With PBEsol ΔSCF on r2SCAN+rVV10 geometries, we obtain for a surface O atom (bonded to H and Si, and to Sn of the adsorbate; donating an H bond to O; 0.3 Å below the adsorbate-free surface's top heavy atom) beside intact adsorbed Sn(OMe)4 on hydroxylated α-cristobalite SiO$_{2}$(101) (single silanols, 4.9 OH/nm²) (coverage 0.61 per nm²) (remark: its lab check passed, but had no case like this) a core-level O 1s binding energy (from the vacuum level of the adsorbate-free surface, calibrated to one measured line) of 538.65 eV and a core-level O 1s binding-energy shift (relative to the substrate's own line) of 0.71 eV.